DFT results

[MS2] SnPb2P2Se6 (P3) (remark: doubtful: it includes the strain energy of another functional's geometry): energy of mixing from Sn3P2Se6 and Pb3P2Se6 in the P-3 structure = 3.728 meV/atom